* Si0.86Mg0.14O1.86 glass: r2SCAN+rVV10 (remark: a learned potential made the glass) mean Z*_Mg 1.98 e, mean Z*_O -1.61 e, mean Z*_Si 3.17 e
* Ge0.18As0.41Te0.41 glass: r2SCAN+rVV10 (remark: a learned potential made the glass) mean Z*_As 0.22 e, mean Z*_Ge 1.83 e, mean Z*_Te -1.01 e
* As0.29Sb0.33S0.38 glass: r2SCAN+rVV10 (remark: a learned potential made the glass) mean Z*_As -0.01 e, mean Z*_S -2.13 e, mean Z*_Sb 2.46 e
* silicon aluminum oxynitride glass (Al/(Si+Al) = 0.48, N/(N+O) = 0.2): r2SCAN+rVV10 (remark: a learned potential made the glass) mean Z*_Al 2.74 e, mean Z*_N -2.09 e, mean Z*_O -1.79 e, mean Z*_Si 3.14 e
* Si0.13As0.31Se0.56 glass: r2SCAN+rVV10 (remark: a learned potential made the glass) mean Z*_As 1.09 e, mean Z*_Se -1.16 e, mean Z*_Si 2.37 e
* Al0.5Y0.5O1.5 glass: r2SCAN+rVV10 (remark: a learned potential made the glass) mean Z*_Al 2.70 e, mean Z*_O -2.12 e, mean Z*_Y 3.63 e
* Si0.7Ge0.2Sr0.1O1.9 glass: r2SCAN+rVV10 (remark: a learned potential made the glass) mean Z*_Ge 3.23 e, mean Z*_O -1.66 e, mean Z*_Si 3.24 e, mean Z*_Sr 2.41 e
* Si0.37Ti0.32Nb0.31O2.155 glass: r2SCAN+rVV10 (remark: a learned potential made the glass) mean Z*_Nb 5.73 e, mean Z*_O -2.17 e, mean Z*_Si 3.84 e, mean Z*_Ti 4.60 e
* As–Sb–Te glass (20 at.% As, 40 at.% Sb and 40 at.% Te): r2SCAN+rVV10 (remark: a learned potential made the glass) mean Z*_As -0.46 e, mean Z*_Sb 2.55 e, mean Z*_Te -2.33 e
* silicon lanthanum oxynitride glass (La/(Si+La) = 0.22, N/(N+O) = 0.35): r2SCAN+rVV10 (remark: a learned potential made the glass) mean Z*_La 3.95 e, mean Z*_N -2.29 e, mean Z*_O -1.98 e, mean Z*_Si 3.20 e
* amorphous Si54H34N12 at 2.168 g/cm³: r2SCAN+rVV10 (remark: a learned potential made the glass) mean Z*_H -0.53 e, mean Z*_N -2.96 e, mean Z*_Si 0.98 e
* amorphous Si69Al17Ca14 oxynitride with 25% N: r2SCAN+rVV10 (remark: a learned potential made the glass) mean Z*_Al 2.71 e, mean Z*_Ca 2.38 e, mean Z*_N -2.12 e, mean Z*_O -1.79 e, mean Z*_Si 3.14 e
* In0.74Si0.26O1.63 glass: r2SCAN+rVV10 (remark: a learned potential made the glass) mean Z*_In 3.25 e, mean Z*_O -1.99 e, mean Z*_Si 3.26 e
* silicon oxynitride glass (N/(N+O) = 0.55): r2SCAN+rVV10 (remark: a learned potential made the glass) mean Z*_N -2.25 e, mean Z*_O -1.89 e, mean Z*_Si 3.27 e
* Zn0.35Si0.3W0.2Sn0.15O1.85 glass: r2SCAN+rVV10 (remark: a learned potential made the glass) mean Z*_O -1.78 e, mean Z*_Si 3.34 e, mean Z*_Sn 3.99 e, mean Z*_W 4.62 e, mean Z*_Zn 2.21 e
* Sn0.45Al0.28In0.27O1.725 glass: r2SCAN+rVV10 (remark: a learned potential made the glass) mean Z*_Al 2.94 e, mean Z*_In 3.31 e, mean Z*_O -2.04 e, mean Z*_Sn 4.02 e